Calculated properties

When monoclinic LaBiO$_4$ in C2/c is calculated with HSE06, the lowest optical phonon at the zone centre (negative if imaginary) is 84.71 cm⁻¹.
When orthorhombic In$_3$Al$_2$NP$_4$ in Imm2 is calculated with SevenNet-l3i5 (machine-learned potential), the lowest optical phonon at the zone centre (negative if imaginary) is 63.65 cm⁻¹.
When monoclinic ZrTiV$_4$Mo$_6$ in C2/m is calculated with PBEsol, the lowest optical phonon at the zone centre (negative if imaginary) is 135.4 cm⁻¹.
We ran PBEsol on MgAgAl4 in C2/m (+2.4% biaxial strain in the (001) plane, other dimensions held) and found that its lowest optical phonon at the zone centre (negative if imaginary) is 69.19 cm⁻¹.
We ran HSE06 on cubic ZrRuTe in F$\bar{4}$3m and found that its lowest optical phonon at the zone centre (negative if imaginary) is 188.0 cm⁻¹.
We ran r²SCAN on orthorhombic V$_2$B$_3$ in Cmcm (ε_[100] = +3%, uniaxial) and found that its lowest optical phonon at the zone centre (negative if imaginary) is 180.7 cm⁻¹.
When monoclinic Li$_2$Ga$_2$Se$_3$Te in C2 is calculated with HSE06, the lowest optical phonon at the zone centre (negative if imaginary) is 67.87 cm⁻¹.
When Nb3Pd2 in I4/mmm (+1.5% biaxial strain in the (001) plane) is calculated with r²SCAN, the lowest optical phonon at the zone centre (negative if imaginary) is 75.75 cm⁻¹.
We ran PBEsol on orthorhombic Si$_4$GeSn$_3$ in Amm2 and found that its lowest optical phonon at the zone centre (negative if imaginary) is 49.30 cm⁻¹.
When trigonal MgCdSSe in P3m1 (at 2 GPa) is calculated with PBEsol, the lowest optical phonon at the zone centre (negative if imaginary) is 49.93 cm⁻¹, the mean lattice thermal conductivity at 300 K is 6.408 W/(m K), the lattice thermal conductivity across the c axis at 300 K is 7.152 W/(m K), the lattice thermal conductivity along the c axis at 300 K is 4.918 W/(m K) and the mean lattice thermal conductivity at 300 K with a single isotope of each element is 6.555 W/(m K).
We ran r²SCAN on SrTiF5 in C2/c and found that its lowest optical phonon at the zone centre (negative if imaginary) is 36.19 cm⁻¹.
We ran PBEsol on monoclinic Cd$_3$ZnS$_3$Te in Pm ((010) in-plane biaxial strain of +0.5%) and found that its lowest optical phonon at the zone centre (negative if imaginary) is 41.58 cm⁻¹.
When cubic ZrAgIn in F$\bar{4}$3m is calculated with LDA, the lowest optical phonon at the zone centre (negative if imaginary) is 159.7 cm⁻¹.
When trigonal Mg$_2$YAs$_2$ in P$\bar{3}$m1 is calculated with SOGGA, the lowest optical phonon at the zone centre (negative if imaginary) is 128.2 cm⁻¹.
When trigonal RaCd$_2$Sb$_2$ in P$\bar{3}$m1 is calculated with PET-MAD-S 1.6 (machine-learned potential), the lowest optical phonon at the zone centre (negative if imaginary) is 42.99 cm⁻¹.
We ran PBEsol on monoclinic LuScN$_2$ in C2/m and found that its lowest optical phonon at the zone centre (negative if imaginary) is 111.5 cm⁻¹.
When tetragonal Ni$_3$ZnAl$_2$ in P4/mmm is calculated with HISS, the lowest optical phonon at the zone centre (negative if imaginary) is 140.2 cm⁻¹.
We ran PET-OMAD-S (machine-learned potential) on Au2AgZn in P4/mmm (at 4 GPa) and found that its lowest optical phonon at the zone centre (negative if imaginary) is 66.70 cm⁻¹.
When tetragonal Cd$_2$GeSiAs$_4$ in I$\bar{4}$ is calculated with r²SCAN, the lowest optical phonon at the zone centre (negative if imaginary) is 48.77 cm⁻¹.
We ran HSE06 on BaMg2Cu2 in I4/mmm and found that its lowest optical phonon at the zone centre (negative if imaginary) is 87.51 cm⁻¹.
We ran r²SCAN on orthorhombic CuInSSe in I2$_1$2$_1$2$_1$ (ε_[001] = -0.75%, uniaxial) and found that its lowest optical phonon at the zone centre (negative if imaginary) is 61.54 cm⁻¹.
We ran HSE06 on tetragonal Pb$_2$MgCrO$_6$ in I4/m and found that its lowest optical phonon at the zone centre (negative if imaginary) is -62.27 cm⁻¹.
When trigonal In$_2$Ga$_4$PSb$_5$ in P3m1 (cell parameters taken from In$_2$Ga$_4$PAs$_5$) is calculated with PBEsol, the lowest optical phonon at the zone centre (negative if imaginary) is -29.79 cm⁻¹.
We ran HSE06 on monoclinic Ca$_2$MoO$_5$ in C2 (at 6 GPa) and found that its lowest optical phonon at the zone centre (negative if imaginary) is 164.2 cm⁻¹.